Simulation summary

| Crystal | Space group | Theory | Result |
|---|---|---|---|
| CuPtF4 | Immm | SevenNet-0 (machine-learned potential) | formation energy -1.19 eV/atom |
| Cu9Zn2 | C2/m | MACE-MPA-0 (machine-learned potential) | average volume per atom 12.3 A^3/atom |